Calculated properties

Q: What does r²SCAN+rVV10 with HSE06 band edges give for cubic KCl (110) on a t-ZrO₂ (100) substrate?
A: The valence offset (film less substrate) is -0.849 eV and the conduction offset (film less substrate) is 0.0530 eV.

Q: What does r²SCAN with HSE06 band edges give for a Dy/AlP (110) Schottky junction (remark: this method failed a lab check: a barrier's change between two contacts on one III–V crystal; this method failed a lab check: a barrier's change between two nitrides or other such compounds on Si or Ge; 4f levels left out)?
A: The electron barrier is 0.434 eV and the hole barrier is 1.82 eV.

Q: What does r²SCAN+rVV10 with HSE06 band edges give for SiC (110) [F4̄3m] on an orthorhombic KAs (001) substrate?
A: The valence offset (film less substrate) is -1.65 eV and the conduction offset (film less substrate) is -0.776 eV.

Q: What does r²SCAN+rVV10 with HSE06 band edges give for a cubic TiRu (110)/trigonal B₂O₃ (011̄1) stack (remark: this method failed a lab check: a barrier's change between two metals on one substrate)?
A: The electron barrier is 3.26 eV and the hole barrier is 5.25 eV.

Task: estimate the r²SCAN+rVV10 result for the hexagonal Mg (101̄0)/monoclinic GeS₂ (001) interface (remark: this method failed a lab check: work of separation).
Answer: work of separation 1.13 J/m²

Task: estimate the r²SCAN+rVV10 result for Ag (111) on top of corundum-type Ga₂O₃ (0001) (remark: this method failed a lab check: a work of adhesion's change between two substrates).
Answer: work of separation 1.02 J/m², work of adhesion (at most twice the metal's surface energy) 1.02 J/m² and contact angle 100 degrees

Q: What does r2SCAN give for ScHf5N6 in C2/m?
A: The net magnetic moment is 0.00 μB per atom.

Task: estimate the r²SCAN+rVV10 result for the trigonal ZrS₂ (0001)/cubic Si (111) interface, fit 3.
Answer: shortest distance across 2.22 Å

Q: What does r²SCAN+rVV10 with HSE06 band edges give for rhombohedral NaRhO₂ (0001) on a trigonal SnS₂ (0001) substrate?
A: The valence offset (film less substrate) is 0.874 eV and the conduction offset (film less substrate) is 1.84 eV.

Task: estimate the r²SCAN+rVV10 with HSE06 band edges result for orthorhombic perovskite BaPbO₃ (001) on a cubic BaZrO₃ (110) substrate.
Answer: valence offset (film less substrate) 0.238 eV and conduction offset (film less substrate) -3.92 eV

Q: What does r²SCAN+rVV10 with HSE06 band edges give for monolayer Sb₂Te₂Se stacked on monolayer SnSe₂ (remark: unreliable, as it has next to no gap; this method failed a lab check: barrier for holes)?
A: The hole barrier from the lower sheet into the upper is -1.16 eV.

Task: estimate the r²SCAN+rVV10 with HSE06 band edges result for orthorhombic SrHfO₃ (010) on an orthorhombic Sr₂In₂O₅ (100) substrate.
Answer: valence offset (film less substrate) -0.655 eV and conduction offset (film less substrate) 2.79 eV